Computed values

1. cubic perovskite KMnF3 (Pm-3m): revPBE+D3 (remark: in its own antiferromagnetic order) magnetic moment 0.0 μ_B/atom
2. FeCaSi₂O₆ (C2/c): r²SCAN+D3 (remark: in its own antiferromagnetic order) magnetic moment 0.0 μ_B/atom